Calculated properties

HSE06 on r²SCAN geometries gives an In atom (bonded to 6 O; to 5 O without the defect; 3.88 Å from the defect) at an O vacancy holding one H (charge +1; as H on metal; the missing O was bonded to 3 In and 1 Zn; nearest metals In at 1.8 Å, In at 2.0 Å, Zn at 2.2 Å, In at 2.4 Å and In at 3.4 Å) in amorphous indium zinc oxide with an atomic In:Zn ratio of 5:1 (remark: such values missed their lab check, which had only other elements; a learned potential made the glass; includes a lasting rearrangement of the glass) a C_Q (e²qQ/h) of ¹¹⁵In of -268 MHz. r²SCAN with semicore states predicts that an In atom (bonded to 6 O at 2.16 to 2.29 Å) in amorphous In-Ga-Zn oxide (In:Ga:Zn = 2:3:1) (defect-free, quenched sample 5) (remark: such values missed their lab check, which had only other elements; a learned potential made the glass) has a C_Q (e²qQ/h) of ¹¹⁵In of 134 MHz. r2SCAN predicts that an In atom (neighbours O at 2.01, 2.12, 2.12, 2.27 and 2.31 Å; nearest metal Zn at 3.01 Å; 2.61 Å from the defect) at an O vacancy (charge +2; the missing O was bonded to 3 In and 1 Ga; nearest metals Ga at 2.3 Å, In at 2.6 Å, In at 2.6 Å, In at 2.6 Å and Zn at 2.7 Å) in a-In–Ga–Zn–O with cation ratio In:Ga:Zn = 4:1:1 (remark: such values missed their lab check, which had only other elements; a learned potential made the glass; the sign means little, as η is near 1) has a C_Q (e²qQ/h) of ¹¹⁵In of -366 MHz and a quadrupole asymmetry parameter η of 0.94. r²SCAN with semicore states predicts that an In atom (bonded to 6 O at 2.07 to 2.29 Å) (the higher in coupling of 2 such) in amorphous In-Ga-Zn oxide (In:Ga:Zn = 3:2:1) (defect-free, quenched sample 5) (remark: such values missed their lab check, which had only other elements; a learned potential made the glass) has a C_Q (e²qQ/h) of ¹¹⁵In of -237 MHz. r2SCAN gives an In atom (bonded to 5 O; to 6 O without the defect; 2.92 Å from the defect) at interstitial H (charge -1; as a hydroxyl; nearest metals Zn at 2.5 Å, In at 2.6 Å, In at 2.6 Å, Zn at 2.7 Å and In at 2.9 Å) in amorphous In-Zn oxide (In:Zn = 2:1) (remark: such values missed their lab check, which had only other elements; a learned potential made the glass; it may ionize in a larger cell; metals trap two of the electrons, and in HSE06 such forms are almost never as stable as charge +1; includes a lasting rearrangement of the glass) a C_Q (e²qQ/h) of ¹¹⁵In of 271 MHz and a quadrupole asymmetry parameter η of 0.59. r2SCAN gives an In atom (bonded to 6 O; 3.16 Å from the defect) at interstitial H (charge +1; as a hydroxyl; nearest metals In at 2.4 Å, Zn at 2.5 Å, In at 2.6 Å, In at 2.7 Å and In at 3.0 Å) in a-In–Ga–Zn–O with cation ratio In:Ga:Zn = 5:1:6 (remark: such values missed their lab check, which had only other elements; a learned potential made the glass; the sign means little, as η is near 1) a C_Q (e²qQ/h) of ¹¹⁵In of -127 MHz and a quadrupole asymmetry parameter η of 0.95. HSE06 on r²SCAN geometries gives an In atom (bonded to 5 O; 3.94 Å from the defect) at an O vacancy holding one H (charge -1; as H on metal; the missing O was bonded to 3 Zn; nearest metals Zn at 1.7 Å, Zn at 1.7 Å, Zn at 2.8 Å, Zn at 3.1 Å and In at 3.1 Å) in amorphous indium zinc oxide with an atomic In:Zn ratio of 1:2 (remark: such values missed their lab check, which had only other elements; a learned potential made the glass; it may ionize in a larger cell; metals trap two of the electrons, and in HSE06 such forms are almost never as stable as charge +1; includes a lasting rearrangement of the glass) a C_Q (e²qQ/h) of ¹¹⁵In of 341 MHz. HSE06 on r²SCAN geometries predicts that an In atom (bonded to 6 O; 3.78 Å from the defect) at an O vacancy (charge 0; the missing O was bonded to 2 In and 2 Ga; nearest metals In at 1.8 Å, Ga at 2.1 Å, Ga at 2.1 Å, In at 2.6 Å and Ga at 3.3 Å) in amorphous indium gallium oxide with an atomic In:Ga ratio of 1:2 (remark: such values missed their lab check, which had only other elements; a learned potential made the glass) has a C_Q (e²qQ/h) of ¹¹⁵In of -272 MHz. r2SCAN predicts that an In atom (bonded to 6 O; 3.87 Å from the defect) at interstitial H (charge -1; as H on metal; nearest metals Zn at 1.6 Å, Zn at 1.8 Å, Zn at 2.2 Å, Zn at 3.3 Å and Zn at 3.3 Å) in amorphous In-Zn oxide (In:Zn = 1:5) (remark: such values missed their lab check, which had only other elements; a learned potential made the glass; usually not the lowest form at this charge; includes a lasting rearrangement of the glass) has a C_Q (e²qQ/h) of ¹¹⁵In of 106 MHz and a quadrupole asymmetry parameter η of 0.66. HSE06 on r²SCAN geometries predicts that an In atom (bonded to 5 O; to 6 O without the defect; 3.38 Å from the defect) at an O vacancy holding one H (charge +1; as H on metal; the missing O was bonded to 4 In; nearest metals In at 2.0 Å, In at 2.5 Å, In at 2.6 Å, In at 3.4 Å and In at 4.2 Å) in amorphous In-Ga-Zn oxide (In:Ga:Zn = 10:1:1) (remark: such values missed their lab check, which had only other elements; a learned potential made the glass) has a C_Q (e²qQ/h) of ¹¹⁵In of 245 MHz. LAK on r²SCAN geometries predicts that an In atom (bonded to 6 O; 3.65 Å from the defect) at an O vacancy (charge 0; the missing O was bonded to 2 In and 2 Zn; nearest metals Zn at 1.7 Å, In at 1.8 Å, In at 2.1 Å, Zn at 2.3 Å and Zn at 3.0 Å) in amorphous In-Zn oxide (In:Zn = 1:1) (remark: such values missed their lab check, which had only other elements; a learned potential made the glass) has a C_Q (e²qQ/h) of ¹¹⁵In of 163 MHz. LAK on r²SCAN geometries predicts that an In atom (bonded to 5 O; 3.33 Å from the defect) at an O vacancy (charge +2; the missing O was bonded to 1 In and 2 Ga; nearest metals Ga at 1.7 Å, Ga at 2.2 Å, In at 2.3 Å, Zn at 3.1 Å and In at 3.3 Å) in a-In–Ga–Zn–O with cation ratio In:Ga:Zn = 2:1:1 (remark: such values missed their lab check, which had only other elements; a learned potential made the glass; includes a lasting rearrangement of the glass) has a C_Q (e²qQ/h) of ¹¹⁵In of 107 MHz. LAK on r²SCAN geometries predicts that an In atom (bonded to 6 O; 2.10 Å from the defect) at an O vacancy (charge +2; the missing O was bonded to 3 In and 1 Ga; nearest metals In at 2.1 Å, Ga at 2.4 Å, In at 2.5 Å, In at 2.7 Å and Ga at 3.3 Å) in amorphous In-Ga oxide (In:Ga = 3:1) (remark: such values missed their lab check, which had only other elements; a learned potential made the glass) has a C_Q (e²qQ/h) of ¹¹⁵In of 75 MHz. r2SCAN predicts that an In atom (bonded to 5 O; 2.29 Å from the defect) at an O vacancy (charge +2; the missing O was bonded to 4 In; nearest metals In at 2.2 Å, In at 2.3 Å, In at 2.3 Å, In at 2.5 Å and In at 3.6 Å) in amorphous indium gallium oxide with an atomic In:Ga ratio of 2:1 (remark: such values missed their lab check, which had only other elements; a learned potential made the glass) has a C_Q (e²qQ/h) of ¹¹⁵In of 107 MHz and a quadrupole asymmetry parameter η of 0.71. LAK on r²SCAN geometries predicts that an In atom (bonded to 5 O; to 7 O without the defect; 2.32 Å from the defect) at an O vacancy (charge 0; the missing O was bonded to 4 In; nearest metals In at 2.0 Å, In at 2.1 Å, In at 2.3 Å, In at 2.8 Å and In at 3.4 Å) in amorphous In2O3 (remark: such values missed their lab check, which had only other elements; a learned potential made the glass; the structure isn't a minimum in HSE06; it may ionize in a larger cell) has a C_Q (e²qQ/h) of ¹¹⁵In of -207 MHz. LAK on r²SCAN geometries gives an In atom (bonded to 6 O; 3.81 Å from the defect) at an O vacancy (charge +2; the missing O was bonded to 2 In, 1 Ga and 1 Zn; nearest metals In at 1.9 Å, Ga at 2.0 Å, In at 2.6 Å, In at 2.9 Å and Zn at 3.2 Å) in a-In–Ga–Zn–O with cation ratio In:Ga:Zn = 3:1:2 (remark: such values missed their lab check, which had only other elements; a learned potential made the glass; includes a lasting rearrangement of the glass; the sign means little, as η is near 1) a C_Q (e²qQ/h) of ¹¹⁵In of 227 MHz.